Simulation summary

compound & space group & lab value & theory & remark & result \\
\hline
P4/nmm ZrSiS(001) on P4/nmm ZrSiSe(001) & - & - & r2SCAN+rVV10 & - & work of separation W$_{sep}$ 1.00 J m⁻²; minimum distance across the interface d$_{min}$ 2.92 angstrom; work function of ZrSiS minus that of ZrSiSe -0.0937 eV \\
vertical MoSi$_{2}$N$_{4}$/tin diselenide heterostructure of monolayers & - & - & r2SCAN+rVV10 with HSE06 band edges & - & CBO (MoSi$_{2}$N$_{4}$ relative to SnSe$_{2}$) 1.45 eV \\
barium oxide (100) (Fm-3m) with a germanium selenide (100) (Pnma) overlayer & - & - & r2SCAN+rVV10 with HSE06 band edges & - & VBO (GeSe relative to BaO) 0.769 eV; CBO (GeSe relative to BaO) -1.13 eV \\
molybdenum in contact with cadmium telluride (110) & - & Mo on CdTe: Schottky barrier for holes = 0.51 eV (film, back contact of CdTe solar cell, highest value found, J-V-T) & r2SCAN with HSE06 band edges & this method failed a lab check: a barrier's change between two contacts on one III–V crystal; this method failed a lab check: a barrier's change between two nitrides or other such compounds on Si or Ge & Φ$_{Bn}$ -0.0105 eV; Φ$_{Bp}$ 1.25 eV \\
lead telluride (100) (Fm-3m)/CaPtO$_{3}$ (001) (Cmcm) stack & - & - & r2SCAN+rVV10 & - & minimum distance across the interface d$_{min}$ 2.19 angstrom \\
TiY–a-Al$_{2}$O$_{3}$ interface & - & - & r2SCAN with HSE06 band edges & a learned potential made the glass; doubtful & Φ$_{Bp}$ 4.94 eV \\
Fm-3m BaF2(110) on Fm-3m SnTe(110), fit 2 & - & - & r2SCAN+rVV10 & - & work of separation W$_{sep}$ 0.321 J m⁻²; minimum distance across the interface d$_{min}$ 2.60 angstrom; potential step due to the interface dipole -1.45 eV \\
zirconium ditelluride (0001) (P-3m1)/hafnium diselenide (0001) (P-3m1) interface & - & - & r2SCAN+rVV10 with HSE06 band edges & this method failed a lab check: a barrier's change between two metals on one substrate & Φ$_{Bn}$ 0.241 eV; Φ$_{Bp}$ 0.758 eV \\
hafnium digermanide in contact with indium phosphide (100) & - & - & r2SCAN & - & interfacial energy σ -0.0926 J m⁻² \\
hafnium trisulfide (001) (P2$_{1}$/m) with a lead fluoride (110) (Fm-3m) overlayer & - & - & r2SCAN+rVV10 with HSE06 band edges & - & VBO (PbF$_{2}$ relative to HfS$_{3}$) -0.549 eV; CBO (PbF$_{2}$ relative to HfS$_{3}$) 2.94 eV \\
tetragonal CuIn$_{3}$P$_{2}$S$_{2}$ & P-4m2, tetragonal & - & r2SCAN & - & shear modulus 30 GPa; elastic modulus (E) 79 GPa \\
monolayer ZrSe2 on Pt(110) & - & - & r2SCAN+rVV10 & the sheet didn't stay whole & unrelaxed work of adhesion 1.96 J m⁻²; interlayer spacing at the contact 2.14 angstrom; WF of the contact 5.46 eV; vacuum level with the sheet relative to that without it -0.291 eV \\